First-principles data

We ran r²SCAN+rVV10 on the etch step (*O)2SiF2 + CF3(g) → (*O)SiF2• + *OCF3 (CF3• breaking the Si-O back bond, from the O side; once the site has reacted with 1 HF) on amorphous SiO2 with 4.1 F per nm² (at a site where one Si atom starts bonded to F at 1.56, F at 1.57, O at 1.60, O at 1.60 Å, 1.45 nm² cell) (remark: one patch of a glass that a learned potential made; one site of one small amorphous model; the surface is metastable, as it has a lower form) and found that its zero-point energy correction to the activation barrier, relative to the adsorbed state is -0.06 eV.